First-principles data

formula	symmetry	case	theory	result
ScB12 (scandium dodecaboride)	#225	-	r2SCAN, harmonic	min ω_opt(Γ) (r2SCAN, < 0 if imaginary) -58 cm⁻¹; r2SCAN maximum zone-center phonon frequency without the nonanalytic correction 1108 cm⁻¹; lowest cell-doubling phonon frequency (r2SCAN, negative if imaginary) 123 cm⁻¹; largest-magnitude imaginary frequency in the r2SCAN phonon spectrum (shown as negative, 0 if none) -58 cm⁻¹; maximum phonon wavenumber at the r2SCAN level 1108 cm⁻¹
AuAlTe2	#122	element: Au	r2SCAN+rVV10, harmonic	min ω_opt(Γ) (r2SCAN, < 0 if imaginary) 18 cm⁻¹; r2SCAN maximum zone-center phonon frequency without the nonanalytic correction 316 cm⁻¹; lowest cell-doubling phonon frequency (r2SCAN, negative if imaginary) 14 cm⁻¹; largest-magnitude imaginary frequency in the r2SCAN phonon spectrum (shown as negative, 0 if none) 0 cm⁻¹; maximum phonon wavenumber at the r2SCAN level 327 cm⁻¹; mode-averaged phonon frequency ω_avg from the r2SCAN meta-GGA 140 cm⁻¹
MgGa2SnN4	Pmn21	-	r2SCAN, harmonic	min ω_opt(Γ) (r2SCAN, < 0 if imaginary) 123 cm⁻¹; r2SCAN maximum zone-center phonon frequency without the nonanalytic correction 692 cm⁻¹; lowest cell-doubling phonon frequency (r2SCAN, negative if imaginary) 81 cm⁻¹; largest-magnitude imaginary frequency in the r2SCAN phonon spectrum (shown as negative, 0 if none) 0 cm⁻¹; maximum phonon wavenumber at the r2SCAN level 731 cm⁻¹; mode-averaged phonon frequency ω_avg from the r2SCAN meta-GGA 405 cm⁻¹
Sr6CdHf(BO3)6	R-3	element: Sr	r2SCAN, harmonic	min ω_opt(Γ) (r2SCAN, < 0 if imaginary) 81 cm⁻¹; r2SCAN maximum zone-center phonon frequency without the nonanalytic correction 1339 cm⁻¹; lowest cell-doubling phonon frequency (r2SCAN, negative if imaginary) 55 cm⁻¹; largest-magnitude imaginary frequency in the r2SCAN phonon spectrum (shown as negative, 0 if none) 0 cm⁻¹; maximum phonon wavenumber at the r2SCAN level 1372 cm⁻¹; mode-averaged phonon frequency ω_avg from the r2SCAN meta-GGA 463 cm⁻¹
Ti2Sn3O10	#35	-	r2SCAN, harmonic	min ω_opt(Γ) (r2SCAN, < 0 if imaginary) 35 cm⁻¹; r2SCAN maximum zone-center phonon frequency without the nonanalytic correction 780 cm⁻¹; lowest cell-doubling phonon frequency (r2SCAN, negative if imaginary) 2 cm⁻¹; largest-magnitude imaginary frequency in the r2SCAN phonon spectrum (shown as negative, 0 if none) 0 cm⁻¹; maximum phonon wavenumber at the r2SCAN level 788 cm⁻¹; mode-averaged phonon frequency ω_avg from the r2SCAN meta-GGA 383 cm⁻¹
Mg2HgSe3	#9	element: Hg	r2SCAN+rVV10, harmonic	min ω_opt(Γ) (r2SCAN, < 0 if imaginary) 27 cm⁻¹; r2SCAN maximum zone-center phonon frequency without the nonanalytic correction 303 cm⁻¹; lowest cell-doubling phonon frequency (r2SCAN, negative if imaginary) 22 cm⁻¹; largest-magnitude imaginary frequency in the r2SCAN phonon spectrum (shown as negative, 0 if none) 0 cm⁻¹; maximum phonon wavenumber at the r2SCAN level 325 cm⁻¹; mode-averaged phonon frequency ω_avg from the r2SCAN meta-GGA 162 cm⁻¹
Mg2HgZnS4	I-42m	element: Zn	r2SCAN, harmonic	min ω_opt(Γ) (r2SCAN, < 0 if imaginary) 50 cm⁻¹; r2SCAN maximum zone-center phonon frequency without the nonanalytic correction 349 cm⁻¹; lowest cell-doubling phonon frequency (r2SCAN, negative if imaginary) 36 cm⁻¹; largest-magnitude imaginary frequency in the r2SCAN phonon spectrum (shown as negative, 0 if none) 0 cm⁻¹; maximum phonon wavenumber at the r2SCAN level 399 cm⁻¹; mode-averaged phonon frequency ω_avg from the r2SCAN meta-GGA 214 cm⁻¹
monazite-type calcium selenate	#14	-	r2SCAN+rVV10, harmonic	min ω_opt(Γ) (r2SCAN, < 0 if imaginary) 67 cm⁻¹; r2SCAN maximum zone-center phonon frequency without the nonanalytic correction 915 cm⁻¹; lowest cell-doubling phonon frequency (r2SCAN, negative if imaginary) 46 cm⁻¹; largest-magnitude imaginary frequency in the r2SCAN phonon spectrum (shown as negative, 0 if none) 0 cm⁻¹; maximum phonon wavenumber at the r2SCAN level 958 cm⁻¹; mode-averaged phonon frequency ω_avg from the r2SCAN meta-GGA 390 cm⁻¹